| crystal | space group | case | functional | remark | frequency of the lowest phonon-scattering resonance, sharp or broad, determined from scattering phase shifts [THz] |
|---|---|---|---|---|---|
| rutile SnO2 | P42/mnm | Ti on Sn's site, neutral | PBEsol (partly with r2SCAN force constants) + T-matrix | not checked against measurements | 6.6 |
| MgO | Fm-3m | Se on O's site, neutral | HSE06 (partly with r2SCAN force constants) + T-matrix | not checked against measurements | 5.1 |
| diamond cubic Si | Fd-3m | Cr on Si's site, neutral, 2 unpaired electrons | PBEsol (partly with r2SCAN force constants) + T-matrix | not checked against measurements; leaves out scattering by the defect's spin or reorientation; from a small supercell, whose images affect the defect strongly | 2.6 |
| c-BN | - | interstitial arsenic atom, q = -1 | HSE06 (partly with r2SCAN force constants) + T-matrix | not checked against measurements; the defect's scattering is probably a little low; a charged defect's resonance can depend on the cell's size; from a small supercell, whose images affect the defect strongly | 7.9 |
| monoclinic Ga₂O₃ | - | cerium substitutional on gallium, Ga_oct site, defect charge +1 | r2SCAN + T-matrix | not checked against measurements; the defect's scattering is probably a little low; a charged defect's resonance can depend on the cell's size | 1.7 |
| tetragonal GeO₂ | - | tungsten substitutional on germanium, q = +2 | HSE06 (partly with r2SCAN force constants) + T-matrix | not checked against measurements; the defect's scattering is probably a little low; a charged defect's resonance can depend on the cell's size | 1.7 |
| cubic C | Fd-3m | interstitial molybdenum atom, charge state q = 0 | HSE06 (partly with r2SCAN force constants) + T-matrix | not checked against measurements; from a small supercell, whose images affect the defect strongly | 7.1 |
| ZnInGaO4 | R3m | Ag on In's site, ordered model, neutral, 2 unpaired electrons | PBEsol (partly with r2SCAN force constants) + T-matrix | not checked against measurements; leaves out scattering by the defect's spin or reorientation; the change in the bonds probably reaches beyond the atoms calculated; the real, disordered material conducts heat much less well | 3.3 |
| alpha-Al₂O₃ | R-3c | nickel substitutional on aluminum, net charge: -1, number of unpaired electrons: 2 | r2SCAN + T-matrix | not checked against measurements; the defect's scattering is probably a little low; a charged defect's resonance can depend on the cell's size; leaves out scattering by the defect's spin or reorientation | 7.4 |
| monoclinic O₂Zr | P2₁/c | aluminum substitutional on zirconium, q = -1 | HSE06 (partly with r2SCAN force constants) + T-matrix | not checked against measurements; the defect's scattering is probably a little low; a charged defect's resonance can depend on the cell's size; the host's anharmonic force constants fit less well than usual | 6.7 |
| TeZn | - | hydrogen substitutional on tellurium, charge state +1, H relaxed off-center, resembling an interstitial–vacancy pair | HSE06 (partly with r2SCAN force constants) + T-matrix | not checked against measurements; the defect's scattering is probably a little low; a charged defect's resonance can depend on the cell's size | 2.5 |
| beta-N₄Si₃ | - | hafnium substitutional on silicon, charge state q = 0 | HSE06 (partly with r2SCAN force constants) + T-matrix | not checked against measurements; this method makes the pure crystal's conductivity far too high | 2.8 |
| zinc-blende GeSi | - | hafnium substitutional on germanium, ordered approximant, charge state 0, Hf in its relaxed off-site position | HSE06 (partly with r2SCAN force constants) + T-matrix | not checked against measurements; from a small supercell, whose images affect the defect strongly; the real, disordered material conducts heat much less well | 1.3 |
| 4H-CSi | - | tellurium substitutional on carbon, 4H structure, k site of the C sublattice, defect charge +2 | r2SCAN + T-matrix | not checked against measurements; the defect's scattering is probably a little low; a charged defect's resonance can depend on the cell's size | 3.5 |
| zinc-blende AlP | F-43m | interstitial magnesium atom, q = +2 | r2SCAN + T-matrix | not checked against measurements; the defect's scattering is probably a little low; a charged defect's resonance can depend on the cell's size | 6.4 |
| cubic BAs | F-43m | F on As's site, charge -1, 1 unpaired electron, F relaxed off the site | r2SCAN + T-matrix | not checked against measurements; leaves out scattering by the defect's spin or reorientation | 3.6 |
| zinc-blende InP | F-43m | N on P's site, neutral | HSE06 (partly with r2SCAN force constants) + T-matrix | not checked against measurements | 3.0 |
| wurtzite ZnO | P63mc | As on Zn's site, charge +3 | HSE06 (partly with r2SCAN force constants) + T-matrix | not checked against measurements; the defect's scattering is probably a little low; a charged defect's resonance can depend on the cell's size | 2.2 |
| wurtzite BeO | P63mc | B on O's site, charge -3 | HSE06 (partly with r2SCAN force constants) + T-matrix | not checked against measurements; the defect's scattering is probably a little low; a charged defect's resonance can depend on the cell's size | 7.2 |
| zinc-blende BP | F-43m | O on P's site, charge -1, O relaxed off the site | PBEsol (partly with r2SCAN force constants) + T-matrix | not checked against measurements; from a small supercell, whose images affect the defect strongly | 5.0 |
| AlSb | - | oxygen substitutional on antimony, q = -1, O displaced from the lattice site after relaxation | PBEsol (partly with r2SCAN force constants) + T-matrix | not checked against measurements; the defect's scattering is probably a little low; a charged defect's resonance can depend on the cell's size | 2.9 |
| zinc-blende AlAs | F-43m | Zr on Al's site, charge +1 | HSE06 (partly with r2SCAN force constants) + T-matrix | not checked against measurements; the defect's scattering is probably a little low; a charged defect's resonance can depend on the cell's size | 2.1 |
| GaP | - | chlorine substitutional on phosphorus, neutral charge state, relaxed off-site Cl configuration | PBEsol (partly with r2SCAN force constants) + T-matrix | not checked against measurements; rough, as an atom is too loosely held to be harmonic | 1.6 |
| AsGa | - | potassium substitutional on gallium, q = -2, K displaced from the lattice site after relaxation | HSE06 (partly with r2SCAN force constants) + T-matrix | not checked against measurements; the defect's scattering is probably a little low; a charged defect's resonance can depend on the cell's size; from a small supercell, whose images affect the defect strongly; rough, as an atom is too loosely held to be harmonic | 1.3 |